Simulation summary

Calculations on orthorhombic LaNbO4 (Cmc2_1) with DFT-r2SCAN yield an oxygen 2p occupation number per atom of 4.8 and an occupied O 2p band center relative to the valence band maximum of -1.92 eV.

With r2SCAN+U, we obtain for triclinic MgCrP2O7 (P-1) a nearest-neighbour P–O distance of 1.50 Å, a nearest-neighbour Cr–O distance of 1.98 Å and a nearest-neighbour Mg–O distance of 1.99 Å.

With DFT-r2SCAN, we obtain for tetragonal ordered SrIn2Ga1.5Al0.5 (P-4m2) an average Bader volume of Sr of 21.2 Å^3, an average Bader volume of In of 28.6 Å^3, an average Bader volume of Ga of 24.7 Å^3 and an average Bader volume of Al of 19.9 Å^3.

Calculations on orthorhombic CaCo2AsN (Cmcm) with DFT-r2SCAN yield an average Bader volume of Ca of 11.8 Å^3, an average Bader volume of Co of 12.0 Å^3, an average Bader volume of As of 19.0 Å^3 and an average Bader volume of N of 13.2 Å^3.

With r2SCAN+U, we obtain for Rb8Fe2O7 (P21/c) a total magnetic moment per atom of 0.00 μB per atom.

With r2SCAN+rVV10, we obtain for triclinic C12H10CuIN6 (P-1) an enthalpy of formation of 0.04 eV/atom.

With DFT-r2SCAN, we obtain for the Mössbauer hyperfine parameters of 193Ir in tetragonal Ir2CrAl (I4/mmm) an Ir isomer shift relative to Ir metal of 0.27 mm/s.

With DFT-r2SCAN, we obtain for cubic ScNiRhIn (F-43m) an enthalpy of formation of -0.64 eV/atom.